## low-density amorphous InGaZnO<sub>4</sub> (5.53 g/cm³), O atom (bonded to 1 In and 3 Zn; 2.90 Å from the defect) at interstitial H (charge -1; as H on metal; nearest metals In at 2.0 Å, In at 2.0 Å, Zn at 2.4 Å, Zn at 2.9 Å and In at 3.1 Å)
HSE06 on r2SCAN geometries results
remark: such values missed their lab check; a learned potential made the glass; usually not the lowest form at this charge
¹⁷O quadrupole coupling constant (C_Q): 2.78 MHz

## RuCp2 adsorbed on α-cristobalite SiO2(101) with 2.4 OSiMe3 and 2.4 OH per nm², 0.61 intact molecules per nm²
ωB97M-V//r2SCAN+rVV10 results
remark: not checked against measurements; one of several forms of this termination
adsorption energy (negative if bound): -0.57 eV